With revPBE+D3, we obtain for the (100) surface of Ga2AlPAs2 [I-4m2] (5.9 Å film) (remark: doubtful: it includes the strain energy of another functional's geometry) a specific surface energy of 0.99 J/m². In the lab, TiC (Fm-3m) shows a mean surface energy of 1.19 J/m² (polycrystal). With rVV10, we obtain for hexagonal TiC(0001) [P63/mmc] (17.2 Å slab) (remark: doubtful: it includes the strain energy of another functional's geometry) a specific surface energy of 1.94 J/m². Measurements on GaSb (F-43m) find a work function of 4 eV (single crystal, (100) face, p-type). Calculations on the (100) surface of GaSb [I-4m2] (11.1 Å film) with DFT (PBE) yield a work function Φ of 4.41 eV. Experimentally, undoped BaSnO3 (perovskite, Pm-3m) has a band gap of 3.1 eV. Calculations on the point defect Rb_Ba in cubic BaSnO3 (1 out of 7) with DFT (PBEsol) yield a calculated largest energy gap near the Fermi level of 0.818 eV and a calculated energy gap between occupied and unoccupied states of 0.000 eV. Calculations on orthorhombic NiAl5(100) [Cmmm] (3.9 Å slab) with revPBE (remark: doubtful: it includes the strain energy of another functional's geometry) yield a specific surface energy of 1.12 J/m². With PET-OMat-S (machine-learned potential), we obtain for the point defect Bi_Ti in 1T-TiSe2 (1 out of 9) (remark: doubtful: it includes the strain energy of another functional's geometry) a substitutional energy of 3.39 eV. Calculations on the (110) surface of YScInN3 [I4mm] (7.1 Å film) with DFT (PBE) yield a calculated electronic band gap of 0.77 eV. With DFT (r2SCAN), we obtain for orthorhombic SnSi2Ge3(010) [Imm2] (H-terminated 12.1 Å slab) a conduction band minimum below the vacuum level of 3.44 eV.